Calculated properties

Calculations on MgCdHgSe3 (space group Cm) with r2SCAN yield a formation energy of -0.8 eV/atom.
With r2SCAN+SOC, we obtain for orthorhombic In4AlSb4As (space group Imm2) a formation energy of -0.3 eV/atom.